Calculated properties

r2SCAN with HSE06 band edges gives interstitial Ta in wolframite InTaO4 (space group P2/c) (remark: further charges may be stable) a number of unpaired spins in charge state +5 of 0.00, a number of unpaired spins in charge state +3 of 0.00, a number of unpaired spins in charge state +2 of 1, a number of unpaired spins in charge state +1 of 0.00 and a number of unpaired spins in charge state 0 of 1.
r2SCAN with HSE06 band edges predicts that Fe substituting for Sr in monoclinic Sr₂SiO₄ (4e Wyckoff site, (x, y, z) = (0.31, 0.16, 0.08)) has a number of unpaired spins in charge state +2 of 4, a number of unpaired spins in charge state +1 of 5, a number of unpaired spins in charge state 0 of 4 and a number of unpaired spins in charge state -1 of 3.
hybrid DFT (HSE06) gives the H interstitial in pseudocubic Si₃P₄ (space group P4̄3m) a transition level ε(+/0) measured from the VBM of 0.97 eV and a transition level ε(+/0) measured down from the CBM of 0.04 eV.
DFT (r2SCAN) gives the (011̄1) surface of Sm₂O₂Se (space group P3̄m1) (terminated by O over Sm, from the bulk band edges) (remark: 4f levels left out) an electron affinity χ of 2.61 eV.
DFT (r2SCAN) predicts that the (100) surface of CsNa2Si17 (space group Fd-3m) (ending in half a plane of Na over 2 Si) has an azimuthally averaged tensile surface stress of -0.2 N/m.
r2SCAN with HSE06 band edges gives S vacancy in AgZn3InS5 (space group P1) (site 1a at 0.39 0.02 0.99) (remark: further charges may be stable) a ZPL (e⁻ capture at q = +2) of 1.41 eV, a reorganization energy for electron capture by the q = +2 defect of 1.26 eV, an average vibrational quantum for electron capture by a centre of charge +2 of 14 meV, a lower-bound Huang-Rhys factor for capture of an electron by the defect with charge +2 of 88.0 and a classical activation energy for non-radiative electron capture by a centre of charge +2 of 0.00 eV.
hybrid DFT (HSE06) predicts that the H interstitial in rhombohedral BiI₃ (remark: further charges may be stable) has a transition level ε(+/−) measured from the VBM of 1.94 eV and a transition level ε(+/−) measured down from the CBM of 1.14 eV.
DFT (r2SCAN) predicts that a random alloy of Cu₂ZnSi₀.₇₅Ge₀.₂₅S₄ (space group Pmn2₁) has an atomic volume of 18.1 Å^3/atom.